Crystal & Space group & System & Functional & Remark & Result \\
\hline
Ni$_3$Fe & - & film, in (111) orientation,, about 10 Å thick & LDA (VWN) & - & D(E) averaged from about 0.2 eV below to about 0.2 eV above E$_F$ 0.927 states/eV per atom; spin polarization near the Fermi level -60.22 %; max. atomic spin moment m$_s$ 2.909 μ_B \\
Cd$_2$ZnS$_3$ & C2 & - & r²SCAN+D4 & doubtful: it includes the strain energy of another functional's geometry & E$_{form}$ -0.91 eV/atom \\
BeGeAs$_2$ & R3m & - & RPBE & doubtful & G$_{Hill}$ 45.02 GPa; isotropic Young's modulus in the Voigt–Reuss–Hill (VRH) scheme 108.1 GPa; C$_{11}$ 133.7 GPa; C$_{12}$ 30.57 GPa; C$_{13}$ 27.36 GPa; C$_{33}$ 107.9 GPa \\
rhombohedral Bi & R-3m & neutral Bi vacancy, 32-atom cell & DFT (PBE) & - & D(E) averaged from about 0.4 eV below to about 0.4 eV above E$_F$ 0.390 states/eV per atom \\
2H-VS2 & P63/mmc & sheet, 4 layers & DFT-LDA & - & D(E) averaged from about 0.2 eV below to about 0.2 eV above E$_F$ 0.896 states/eV per atom; spin polarization near the Fermi level -11.26 %; max. atomic spin moment m$_s$ 0.358 μ_B \\
CsBaI$_3$ & Pnma & (010)-oriented surface, 10.5 Å film & PBEsol+D3(BJ) & - & valence band maximum below the vacuum level 5.82 eV \\
Sb6Se2Te7 & C2/m & sheet, 2 layers & HSE06 hybrid DFT & - & valence band maximum below the vacuum level 5.10 eV \\
TiSi & Cmmm & (010) surface, 8.4 Å film & PET-OMat-S (machine-learned potential) & - & γ$_{surf}$ 1.03 J m⁻² \\